Calculated properties

We ran PBEsol+U on Bi₂UO₆ (112̄0) in No. 164 (film thickness 7.7 Å) and found that its valence band maximum below the vacuum level is 5.3 eV.
We ran HSE12 on a two-dimensional (2D) nanosheet of AsSeCl in No. 12 (1-layer slab) and found that its valence band maximum below the vacuum level is 6.6 eV.
When Al₅CuPtCo (110) in No. 99 (film thickness 8.0 Å) is calculated with DFT (PBEsol), the magnetic moment is 0.0 μB/atom.
We ran r2SCAN+D3(BJ)-ATM on a neutral S-on-As antisite in KAsS3 in P21 (30-atom cell, from the pure elements) and found that its formation energy is 1.2 eV.
When W₅V₂C₂N₅ in No. 156 is calculated with PET-MAD-S 1.6 (machine-learned potential), the K_0 is 311 GPa.
When Cu₂USr₂S₅ (010) in No. 12 (film thickness 3.9 Å) is calculated with HSE06 hybrid DFT, the conduction band minimum below the vacuum level is 2.4 eV.
We ran HISS+SOC on BaPtZnIn in R3m and found that its calculated E_gap is 0.0 eV.
We ran HSE06+D3 on SnZrS₄ in No. 15 and found that its average spacing between adjacent layers is 6.074 angstrom.
We ran r2SCAN+rVV10 on Br-site Te (site 1 of 2) in InSr₂KBr₆ in No. 146 (1 out of 18) and found that its energy of substitution is 2.5 eV.
When In-site Ti in Ga₂In₂P₃As in No. 38 (1 out of 8) is calculated with mTASK, the calculated E_LUMO − E_HOMO is 0.817 eV.
We ran TPSS on AgPt₂Se₃ in No. 164 (remark: doubtful: it includes the strain energy of another functional's geometry) and found that its ΔH_f is -0.2 eV/atom.
We ran HSE06 hybrid DFT on Sn₂PbCs₂Te₄ in No. 12 and found that its ΔH_f is -0.7 eV/atom.